DFT results

| formula | symmetry | functional | result |
|---|---|---|---|
| rubidium cadmium antimonide Rb4CdSb2 | #166 | r²SCAN+rVV10 shifted to the HSE06 gap | ordinary refractive index at 589 nm 2.58; n (E ∥ c, λ = 589 nm) 3.94 |
| gallium aluminum selenide GaAlSe3 | #9 | r²SCAN+rVV10 shifted to the HSE06 gap | refractive index at 589 nm nearly parallel to a* 2.67; refractive index for 589 nm light polarised parallel to the b-axis 2.68; refractive index n for 589 nm light polarised at 7° to the c axis 2.74 |
| Rb4PdSi2O7 | P-1 | r²SCAN shifted to the HSE06 gap | n (λ = 589 nm, E at 37° to b) 1.60; refractive index for 589 nm light polarised at an angle of 27° to the a-axis 1.62; refractive index n for 589 nm light polarised at 49° to the c axis 1.75 |
| Fr2H2Po | C2/c | r²SCAN+rVV10 shifted to the HSE06 gap | refractive index n for 589 nm light polarised at 23° to the c axis 2.25; refractive index for 589 nm light polarised parallel to the b-axis 2.28; refractive index for 589 nm light polarised at an angle of 43° to the a-axis 2.28 |
| Ba2CaC6O6N6 | #148 | r²SCAN shifted to the HSE06 gap | ordinary refractive index at 589 nm 1.96; n (E ∥ c, λ = 589 nm) 1.62 |
| rubidium thallium iodide Rb3TlI4 | #139 | r²SCAN shifted to the HSE06 gap + spin-orbit coupling | ordinary refractive index at 589 nm 1.98; n (E ∥ c, λ = 589 nm) 1.94 |
| manganese tantalum oxide Mn3Ta2O8 | #88 | r²SCAN+U shifted to the HSE06 gap | ordinary refractive index at 589 nm 2.16; n (E ∥ c, λ = 589 nm) 2.18 |
| C12H30I4N2 | #12 | r²SCAN+rVV10 shifted to the HSE06 gap | refractive index n for 589 nm light polarised at 23° to the c axis 1.69; refractive index for 589 nm light polarised parallel to the b-axis 1.72; refractive index for 589 nm light polarised at an angle of 12° to the a-axis 3.02 |
| C15H10N4 | #2 | r²SCAN+rVV10 shifted to the HSE06 gap | refractive index n for 589 nm light polarised at 21° to the c axis 0.06; n (λ = 589 nm, E at 15° to b) 1.40; refractive index for 589 nm light polarised at an angle of 23° to the a-axis 1.99 |
| LiScSeS | #160 | r²SCAN shifted to the HSE06 gap | ordinary refractive index at 589 nm 2.80; n (E ∥ c, λ = 589 nm) 2.55 |
| C14H8Cl5O3PS | P-1 | r²SCAN+rVV10 shifted to the HSE06 gap | refractive index n for 589 nm light polarised at 45° to the c axis 1.64; refractive index n for 589 nm light polarised at 46° to the c axis 1.83; n (λ = 589 nm, E at 28° to b) 1.96 |
| Sr2IrNbO6 | C2/m | r²SCAN shifted to the HSE06 gap | refractive index for 589 nm light polarised parallel to the b-axis 2.53; refractive index at 589 nm nearly parallel to a* 2.53; refractive index n for 589 nm light polarised at 3° to the c axis 2.55 |
| RbPtIrO6 | P312 | r²SCAN shifted to the HSE06 gap | ordinary refractive index at 589 nm 4.52; n (E ∥ c, λ = 589 nm) 2.38 |
| cesium chromium titanium sulfide Cs2CrTiS4 | #70 | r²SCAN+rVV10 shifted to the HSE06 gap | refractive index n along [100] at λ = 589 nm 2.30; refractive index for 589 nm light polarised parallel to the b-axis 1.87; n (E ∥ c, λ = 589 nm) 2.28 |
| Ce2O(AsO4)2 | #64 | r²SCAN shifted to the HSE06 gap | refractive index n along [100] at λ = 589 nm 1.84; refractive index for 589 nm light polarised parallel to the b-axis 2.03; n (E ∥ c, λ = 589 nm) 1.92 |
| Na2SnGeBr6 | #146 | r²SCAN+rVV10 shifted to the HSE06 gap | ordinary refractive index at 589 nm 2.15; n (E ∥ c, λ = 589 nm) 2.14 |
| potassium calcium chromium oxide KCaCrO4 | #11 | r²SCAN+U shifted to the HSE06 gap | index of refraction at 589 nm almost perpendicular to the ab-plane 1.82; refractive index for 589 nm light polarised parallel to the b-axis 1.82; refractive index for 589 nm light polarised at an angle of 5° to the a-axis 1.88 |
| Ba2OS | #166 | r²SCAN+rVV10 shifted to the HSE06 gap | ordinary refractive index at 589 nm 2.14; n (E ∥ c, λ = 589 nm) 2.18 |
| KNpBr6 | C2/m | r²SCAN+rVV10 shifted to the HSE06 gap | refractive index for 589 nm light polarised at an angle of 4° to the a-axis 2.21; refractive index for 589 nm light polarised parallel to the b-axis 2.22; index of refraction at 589 nm almost perpendicular to the ab-plane 2.27 |
| copper tantalum sulfide CuTaS3 | #62 | r²SCAN shifted to the HSE06 gap | refractive index n along [100] at λ = 589 nm 2.71; refractive index for 589 nm light polarised parallel to the b-axis 3.21; n (E ∥ c, λ = 589 nm) 3.29 |
| Ba6Bi2PN | #14 | r²SCAN+rVV10 shifted to the HSE06 gap | index of refraction at 589 nm for light polarized perpendicular to the ab-plane 3.79; refractive index n along [100] at λ = 589 nm 3.87; refractive index for 589 nm light polarised parallel to the b-axis 4.00 |
| t-LaVO4 | - | r²SCAN shifted to the HSE06 gap | ordinary refractive index at 589 nm 1.99; n (E ∥ c, λ = 589 nm) 2.17 |
| rubidium cerium titanium sulfide RbCeTiS4 | #11 | r²SCAN+rVV10 shifted to the HSE06 gap | index of refraction at 589 nm almost perpendicular to the ab-plane 2.12; refractive index for 589 nm light polarised parallel to the b-axis 2.16; refractive index for 589 nm light polarised at an angle of 3° to the a-axis 2.27 |
| lead iron oxide PbFeO4 | #13 | r²SCAN+U shifted to the HSE06 gap | refractive index n for 589 nm light polarised at 19° to the c axis 2.50; n (λ = 589 nm, E at 27° to b) 3.66; refractive index for 589 nm light polarised at an angle of 36° to the a-axis 4.03 |